Simulation summary

When a 2D form of WTe2 is calculated with TPSS (remark: doubtful: it includes the strain energy of another functional's geometry), the formation energy is -0.05 eV per atom.
When VSnSe4 in P2/m, No. 10 is calculated with LDA (remark: doubtful: it includes the strain energy of another functional's geometry), the formation energy is -0.44 eV per atom.
We ran PBEsol on FeCo2Mn in P4/mmm (remark: doubtful) and found that its formation energy is -0.03 eV per atom.
When CoNiAgCuSn4 in P2/m (1 + 1 superlattice) is calculated with PET-OMat-S (machine-learned potential), the formation energy is -0.06 eV per atom.
When Cd2SeTe in P3m1, No. 156 is calculated with PET-OMat-S (machine-learned potential), the formation energy is -0.53 eV per atom.
We ran revPBE on HfTiTa2Nb2C6 in P3m1, No. 156 (2 + 2 superlattice) (remark: doubtful: it includes the strain energy of another functional's geometry) and found that its formation energy is -0.75 eV per atom.
We ran PET-OMAD-S (machine-learned potential) on MoWRe6 in P-6m2, No. 187 (1 + 1 superlattice) and found that its formation energy is 0.11 eV per atom.
We ran MACE-MPA-0 (machine-learned potential) on anti-K2NiF4-type Ca4P2O and found that its formation energy is -1.71 eV per atom.
When HgHfO3 in R-3c, No. 167 is calculated with PBEsol, the formation energy is -2.26 eV per atom.
We ran PBE on TaNbCN in P3m1, No. 156 (2 + 2 superlattice) and found that its formation energy is -0.72 eV per atom.
When Mg3SSe2 in I-4m2, No. 119 is calculated with WC (remark: doubtful: it includes the strain energy of another functional's geometry), the formation energy is -1.30 eV per atom.
We ran r²SCAN on YAuGe in P6_3mc, No. 186 and found that its formation energy is -0.94 eV per atom.
We ran PBE on Cd4BiAsCl2 in P3m1, No. 156 (2 + 2 superlattice) and found that its formation energy is -0.32 eV per atom.
We ran MS2 on a 2D form of TaS2 (remark: doubtful: it includes the strain energy of another functional's geometry) and found that its formation energy is -1.10 eV per atom.
We ran PBEsol on Zn4S2TeSe in P-4m2, No. 115 (1 + 1 superlattice) and found that its formation energy is -0.64 eV per atom.
We ran LDA on ScVSiGe in P2_1, No. 4 (2 + 2 superlattice) (remark: doubtful: it includes the strain energy of another functional's geometry) and found that its formation energy is -0.58 eV per atom.
We ran SCAN on Sc2TaVAl2As2 in Pm (2 + 2 superlattice) (remark: doubtful: it includes the strain energy of another functional's geometry) and found that its formation energy is -0.46 eV per atom.
When Na2BiSbS3Te in Cm (1 + 1 superlattice) is calculated with PBE, the formation energy is -0.63 eV per atom.
When Zr2CN in C2/m, No. 12 is calculated with PBEsol (remark: doubtful: it includes the strain energy of another functional's geometry), the formation energy is -1.49 eV per atom.
When AgAlSeS in I212121 (1 + 1 superlattice) is calculated with PET-OMAD-S (machine-learned potential), the formation energy is -0.66 eV per atom.
When Al2AsBi in P-4m2, No. 115 is calculated with r²SCAN+D3(BJ) (remark: doubtful: it includes the strain energy of another functional's geometry), the formation energy is -0.23 eV per atom.
When TaNb5C3N3 in P31m, No. 157 (1 + 1 superlattice) is calculated with r²SCAN, the formation energy is -1.00 eV per atom.
When rock-salt AgCl in Fm-3m, No. 225 is calculated with PET-MAD-S 1.6+D3(BJ) (machine-learned potential), the formation energy is -0.66 eV per atom. In experiments on it, the formation enthalpy is -126 kJ/mol (298 K).
When TiNbCo2Pt2Al2 in Pmmm, No. 47 (2 + 2 superlattice) is calculated with MACE-MPA-0 (machine-learned potential), the formation energy is -0.58 eV per atom.